First-principles data

Formula  System  Functional  Remark  Result
cleavage of the Si–Ge bond by aqueous HF2⁻ in the SiH(GeH3)(OH)-GeH3 cluster model of SiGe  with 3 extra explicit water molecules and 1 M etchant, via an associative route  r2SCAN-D4/SMD//B3LYP-D4  this method missed its lab check; in ωB97M-V/SMD it lies below a neighboring minimum, so is no barrier from that side  ΔG_TS4 relative to the sum of the isolated reactants (H transfer, T = 25 °C) 18.0 kJ mol⁻¹
water attack facilitated by H3PO4(aq) on the SiN_x model cluster SiF3-NHSiH3 with rupture of the Si–N bond  with 3 extra explicit water molecules and 1 M etchant, via an associative route  ωB97M-V/C-PCM//B3LYP-D4  this method missed its lab check; in ωB97M-V/SMD it lies below a neighboring minimum, so is no barrier from that side  ΔG_TS4 relative to the sum of the isolated reactants (H transfer, T = 25 °C) -28.6 kJ mol⁻¹
the aqueous cleavage of the Si-N bond of SiF3-N(SiH3)2 (a cluster model of silicon nitride) by H2F3⁻  3 further explicit waters, etchant at 1 mol/L, associative path  ωB97M-V/C-PCM//B3LYP-D4  this method missed its lab check; no saddle was found, so a constrained structure stands in for it  ΔG(TS4) vs. separated reactants (Si–N cleavage, 25 °C) -40.0 kJ mol⁻¹
aqueous-phase Sn–O bond scission via O-attack of NH2OH on the SnO2 model cluster Sn(OH)3-OSn(OH)3  3 extra explicit H2O, [etchant] = 1 M, incoming ligand coordinates to the metal first  ωB97M-V/SMD//B3LYP-D4  this method missed its lab check; no saddle was found, so a constrained structure stands in for it; includes the metal's uptake of water; the metal may hold too few waters; forms with a further bridge, which can be much lower, were left out  ΔG(TS4) vs. separated reactants (Sn–O cleavage, 25 °C) -46.9 kJ mol⁻¹
the aqueous cleavage of the Si-O bond of SiF3-OSi(OH)3 (a cluster model of SiO2) by water  3 further explicit waters, in pure water, associative path  DLPNO-CCSD(T)/CBS//B3LYP-D4 plus ωB97M-V/SMD solvation  this method missed its lab check  ΔG(TS4) vs. separated reactants (Si–O cleavage, 25 °C) 35.7 kJ mol⁻¹; ΔG(separated reactants → product complex) at 25 °C 24.9 kJ mol⁻¹
aqueous etch step in which OH⁻ breaks the Si-O bond of the SiF3-OSi(CH3)3 cluster (a model for a silylated oxide or low-k layer)  with 3 extra explicit water molecules and 1 M etchant, via an associative route  ωB97M-V/C-PCM//B3LYP-D4  this method missed its lab check; in ωB97M-V/SMD it lies below a neighboring minimum, so is no barrier from that side  ΔG(TS4) vs. separated reactants (Si–O cleavage, 25 °C) -18.2 kJ mol⁻¹
Mo–O scission by 2 HF(aq) in the MoO2(OH)-OMoO2OH cluster representing MoO3  reactants plus 3 explicit H2O, preformed etchant complex conc. 1 M, incoming group attaches to the metal first  PBE0-D3(BJ)/SMD//B3LYP-D4  this method missed its lab check; in ωB97M-V/SMD it lies below a neighboring minimum, so is no barrier from that side; includes the metal's uptake of water; the metal may hold too few waters; forms with a further bridge, which can be much lower, were left out  ΔG(TS4) vs. separated reactants (Mo–O cleavage, 25 °C) 13.8 kJ mol⁻¹
Si–O bond cleavage in Si(NH2)2(OH)-OSiH3 (silicon oxynitride cluster model) via acid hydrolysis with H3O⁺ in water  with 3 extra explicit water molecules and 1 M etchant, via an associative route  LC-ωPBE-D3(BJ)/SMD//B3LYP-D4  this method missed its lab check  free energy ΔG at 25 °C of transition state 4 (formation of the Si-O bond) relative to the free reactants -30.0 kJ mol⁻¹; ΔG(separated reactants → adduct Int4) at 25 °C -45.6 kJ mol⁻¹; Gibbs energy at 25 °C of transition state 5 (3 hydrogen transfers) with respect to the infinitely separated reactants -19.3 kJ mol⁻¹; Gibbs energy change from the separated reactants to the fifth intermediate (adduct) at 25 °C -23.8 kJ mol⁻¹; ΔG‡ of the Si-O bond-breaking transition state TS6 with respect to the separated reactants at 25 °C -14.1 kJ mol⁻¹; ΔG(separated reactants → product complex) at 25 °C -58.6 kJ mol⁻¹
aqueous SiH2(NH2)-NHSiH3 + H2O reaction assisted by H3PO4 (Si–N cleavage, cluster model of hydrogen-rich nitride or polysilazane)  with 3 extra explicit water molecules and 1 M etchant, via an associative route  LC-ωPBE-D3(BJ)/SMD//B3LYP-D4  this method missed its lab check; in ωB97M-V/SMD it lies below a neighboring minimum, so is no barrier from that side  ΔG_TS4 relative to the sum of the isolated reactants (H transfer, T = 25 °C) -40.4 kJ mol⁻¹
aqueous reaction Si(NHSiH3)2(NH2)-NHSiH3 + HF2⁻ (Si–N scission, SiN_x cluster model)  with 3 extra explicit water molecules and 1 M etchant, via an associative route  ωB97M-V/C-PCM//B3LYP-D4  this method missed its lab check  ΔG(TS4) vs. separated reactants (Si–N cleavage, 25 °C) 25.3 kJ mol⁻¹; ΔG(separated reactants → product complex) at 25 °C -31.7 kJ mol⁻¹
wet-etch step in which aqueous OH⁻ and N(CH3)4⁺ together break the Si-O bond of the SiO2 model SiF3-OSiH3  associative mechanism, 3 additional explicit waters, preformed etchant complex at 1 mol/L  ωB97M-V/C-PCM//B3LYP-D4  this method missed its lab check  ΔG(TS4) vs. separated reactants (Si–O cleavage, 25 °C) -31.6 kJ mol⁻¹; ΔG(separated reactants → product complex) at 25 °C -86.5 kJ mol⁻¹
rupture of the Si–N linkage of Si(OH)3–NH2 (a molecular model of silicon nitride) on reaction with the F⁻ ion in water  1 further explicit water, etchant at 1 mol/L, associative path  DLPNO-CCSD(T)/CBS//B3LYP-D4 plus ωB97M-V/SMD solvation  this method missed its lab check; with so few waters the separated reactants lie too high, so the etchant seems too reactive  ΔG(TS4) vs. separated reactants (Si–N cleavage, 25 °C) -3.0 kJ mol⁻¹; ΔG(separated reactants → product complex) at 25 °C -47.7 kJ mol⁻¹
aqueous cleavage of the Si-N bond of Si(NH2)2(OH)-NHSiH3 (a cluster model of silicon nitride) by NH2OH (by its O)  with 3 extra explicit water molecules and 1 M etchant, via an associative route  LC-ωPBE-D3(BJ)/SMD//B3LYP-D4  this method missed its lab check  ΔG(TS4) vs. separated reactants (Si–N cleavage, 25 °C) 40.1 kJ mol⁻¹; ΔG(separated reactants → product complex) at 25 °C -26.6 kJ mol⁻¹
aqueous-phase Si–N bond breaking by NH3 in silicon nitride modeled by the SiF3-NHSiH3 cluster  with 3 extra explicit water molecules and 1 M etchant, via an associative route  DLPNO-CCSD(T)/CBS//B3LYP-D4 plus ωB97M-V/SMD solvation  this method missed its lab check  ΔG(TS4) vs. separated reactants (Si–N cleavage, 25 °C) 0.8 kJ mol⁻¹; ΔG(separated reactants → product complex) at 25 °C -18.8 kJ mol⁻¹
Si–N bond cleavage by H3PO4 together with H3O⁺ in the silicon nitride cluster model SiF3-NHSiH3 in aqueous solution  associative mechanism, 3 additional explicit waters, preformed etchant complex at 1 mol/L  ωB97M-V/C-PCM//B3LYP-D4  this method missed its lab check  Gibbs free energy of TS4 (Si–N cleavage and H transfer) relative to the separated reactants at 25 °C 27.4 kJ mol⁻¹; ΔG(separated reactants → product complex) at 25 °C -39.0 kJ mol⁻¹
cleavage of the Si–O bond by aqueous HF2⁻ in the SiF3-OSi(OH)3 cluster model of SiO2  with 3 extra explicit water molecules and 1 M etchant, via an associative route  ωB97M-V/SMD//B3LYP-D4  this method missed its lab check  ΔG(TS4) vs. separated reactants (Si–O cleavage, 25 °C) -29.1 kJ mol⁻¹; ΔG(separated reactants → product complex) at 25 °C -57.2 kJ mol⁻¹